* WC(10-10) deposited on Cu2CdSiTe4(001): r²SCAN+rVV10 with HSE06 band edges (remark: this method failed a lab check: a barrier's change between two metals on one substrate) φBn 0.932 eV, φBp 0.208 eV
* Cmc21 WP2(021) on I-42d ZnSiAs2(100): r²SCAN+rVV10 with HSE06 band edges (remark: this method failed a lab check: a barrier's change between two metals on one substrate) φBn 0.921 eV, φBp 0.773 eV
* a-Nd0.6Si0.4O1.7/4H-SiC interface: r²SCAN with hybrid band edges (remark: a learned potential made the glass; this method failed a lab check: barrier for electrons; 4f levels left out) conduction-band offset ΔEc (insulator relative to the semiconductor) 1.45 eV
* fcc Co(111) deposited on Ac2O3(0001): r²SCAN+rVV10 with HSE06 band edges (remark: this method failed a lab check: a barrier's change between two metals on one substrate) φBn 1.91 eV, φBp 2.98 eV